Computed values

According to PBE, the zinc-blende aluminum monophosphide(110) surface (film thickness 5.8 Å) has an electron affinity of 5.09 eV.

According to PBEsol, a sheet of WMoS2Se2 (under +2.25% of biaxial strain in its plane) has an electron affinity of 4.20 eV.

At the rev-vdW-DF2 level, an isolated sheet of ordered GeS0.5Se0.5 (No. 26) (3-layer) (remark: doubtful) shows an electron affinity of 3.69 eV.

According to PBE, the ordered CdSe0.5Te0.5(11-20) surface (No. 156) (film thickness 8.9 Å) has an electron affinity of 3.97 eV.